Within r²SCAN ΔSCF on r²SCAN+rVV10 geometries, a surface Ru atom (bonded to 6 Al and 4 Ru, and to Br of the adsorbate; level with the adsorbate-free surface's top heavy atom; one of 3 alike) beside reacted SiBr4 (split into BrSi (on Ru), 2 × Br (on Al and Ru) and Br (on Ru)) on bare (110) face of RuAl (surface coverage 1.00 nm⁻²) (remark: its lab check passed, but had no case like this; other products may be lower) is found to have a ΔBE(Ru 3d5/2) vs. the substrate peak of 0.06 eV, a Ru 3d5/2 core-level shift excluding final-state screening, relative to the same line of the substrate of 0.16 eV and a final-state (screening) contribution to the Ru 3d5/2 binding energy shift from the substrate line of -0.10 eV.